DFT results

Formula	Space group	Case	Method	Result
KNa2VSe4	I-42m	-	rSCAN	directionally averaged hole effective mass (harmonic mean) 1.099 m0
Ir2Ni	Pnma	-	DFT-PBEsol	average volume per atom 13 Å3/atom
Sn3As2Se3Te3	C2/m	-	DFT-r2SCAN	computed band-gap energy 0.0 eV
BaAl4O7	C2/c	+2.4% uniaxial strain along [001]	DFT-HSE06	computed band-gap energy 5.5 eV
C26H26S2	P-1	at 3 GPa	DFT (LDA)	directionally averaged hole effective mass (harmonic mean) 1.226 m0
Ca3SnF2	Cmcm	-	SevenNet-l3i5 (machine-learned potential)	ΔHf -2.2 eV per atom
As2Sb2Te3	R-3m	-	rVV10	ΔHf 0.0 eV per atom
Re2AlGaSi2	I-4m2	-	DFT-HSE06	computed band-gap energy 1.0 eV